First-principles data

According to r²SCAN+D3(BJ), a strontium atom occupying a lanthanum lattice site (Sr_La) in LaAl3O6 (C2/c) (sublattice concentration 1/4) has a substitution energy E_sub of 4.1 eV.

According to r²SCAN+SOC, Zr3Au2In (P4/mmm) (remark: doubtful: it includes the strain energy of another functional's geometry) has a formation energy of -0.5 eV atom⁻¹.

At the GGA-PBEsol level, InPbClI2 (Cmcm) shows an electron effective mass of 0.40 m_e.

According to r²SCAN, a tin atom occupying an indium lattice site (Sn_In) (site 2 of 2) in ordered In0.75Ga0.25N (I-42m) (with 16.7% tin) has a lattice constant a of 4.879 Å, a lattice constant c of 9.797 Å, an average distance from the impurity site to the 4 nearest atoms of 2.129 Å and an atomic volume change ΔΩ/Ω_0 of 0.973 %.

According to GGA-PBEsol, Sc5Pd4Zn (P4/mmm) has a mean atomic volume of 18 Å^3/atom.

At the HSE level, a (001) slab of CaSe2O5 (calcium diselenite) (C2/c) (13.4 Å thick) shows a calculated VBM–CBM gap of 5.0 eV.

At the GGA-PBEsol level, a (100)-oriented BaMnCoP2 surface (I-4m2) (3.8 Å thick) shows a specific surface energy of 1.4 J/m².

At the BEEF-vdW level, a neutral hafnium-site vacancy (V_Hf) (16-fold site) in Hf3Cr2Mn7 (C2/m) (supercell of 36 atoms) shows an electronic density of states near the Fermi level (within about 0.4 eV) of 1.283 states/eV per atom, a spin polarization ratio near the Fermi energy of 7.15 %, a M_tot per cell of 6.479 μ_B and a largest local magnetic moment (spin contribution) of 0.779 μ_B.

At the r²SCAN+rVV10+SOC level, a neutral nitrogen-site vacancy (V_N) in Sr6AuN (C2/m) (32-atom supercell, elemental reference states) (remark: doubtful: it includes the strain energy of another functional's geometry) shows an E_form of 1.8 eV.

According to GGA-PBEsol, the (001) surface of LaIrGe2 (Cmcm) (4.4 Å film) has a specific surface energy of 1.2 J/m².

According to r²SCAN+D3(BJ), a neutral Te-on-Pt antisite in TaPtTe5 (Cmcm) (42-atom cell, from the pure elements) (remark: doubtful) has an E_form of 2.4 eV.

At the r²SCAN level, ordered InTe0.5S0.5 (Ima2) shows a formation energy of -0.5 eV atom⁻¹.